DFT results

Calculations on tetragonal B₁₂PbSi [P4/mmm, no. 123] with DFT-HSE06 yield a theoretical band-gap energy of 0.87 eV.